Calculated properties

We ran r2SCAN with hybrid band edges on amorphous TaYO₄ on GaN (remark: a learned potential made the glass; this method failed a lab check: barrier for electrons) and found that its conduction-band offset ΔEc (TaYO₄ relative to GaN) is 1.62 eV.
We ran r2SCAN on rhombohedral ZnAlAsSe (No. 160) and found that its B0 is 70 GPa.
When R-3m Pt2Te3(0001) on F-43m BeTe(110) is calculated with r2SCAN+rVV10, the shortest interatomic distance across the interface is 3.67 Å and the interface dipole potential step ΔV is 0.172 eV.
When orthorhombic Cu₂GeTe₃(101) on top of fcc Al(111) is calculated with r2SCAN+rVV10, the interface separation energy is 1.22 J m-2, the shortest interatomic distance across the interface is 2.50 Å and the contact potential difference (CPD) is 0.563 eV.